First-principles data

## Fe3Ni3C in Pbcm
DFT-PBEsol results
enthalpy of formation: 0.09 eV/atom

## Ba2AsI in R-3m
hybrid DFT (HSE06) results
theoretical minimum direct band gap: 1.88 eV